Simulation summary

- Ta2Si (No. 140): DFT (r2SCAN) thermal expansion coefficient along the a axis at 300 K 5.8 ×10⁻⁶ K⁻¹, αb (300 K) 5.8 ×10⁻⁶ K⁻¹, αc(300 K) 5.1 ×10⁻⁶ K⁻¹
- Cu2ZnSnTe2Se2 (No. 42), temp. 300 K: r2SCAN+rVV10 cubic force at classical thermal amplitudes (% of harmonic) 22, percent of heat-carrying phonon scattering due to four-phonon processes 16, coherences' conductivity κC as a percentage of total lattice thermal conductivity 2